Computed values

Q: What does PBEsol give for a neutral O vacancy (V_O) (site 2 of 4) in orthorhombic lanthanum orthotantalate (supercell size: 24 atoms)?
A: The mean outward shift of the defect site's first shell of neighbours is -0.054 Å and the largest shift of a host atom is 0.113 Å.

Q: What does r2SCAN give for a neutral N vacancy (site 3 of 4) in YSc2N3 (space group C2/m) (24-atom cell)?
A: The mean outward shift of the defect site's first shell of neighbours is 0.056 Å and the largest shift of a host atom is 0.122 Å.